Simulation summary

* TaNbP2O10 (space group Pm): GGA-PBEsol conduction-band effective mass 2.66 mₑ